First-principles data

Nb₂CN(100) (Imm2, no. 44) (slab thickness = 4.5 Å) was studied in PET-OMAD-S (machine-learned potential), where its surface energy σ equals 2.82 J/m2.

Ba₃Zn₂As₄ (C2/m, no. 12) was studied in optB86b-vdW (remark: doubtful: it includes the strain energy of another functional's geometry), where its ΔEf equals -0.88 eV per atom.

HfN (P6₃/mmc, no. 194) was studied in DFT-LDA (remark: doubtful), where its ⟨vF⟩ equals 4.974 10⁵ m/s.

Within MACE-MPA-0 (machine-learned potential), the (110) surface of FeCo3 (Pmmm) (4.0 Å film) is found to have a surface energy σ of 2.02 J/m2.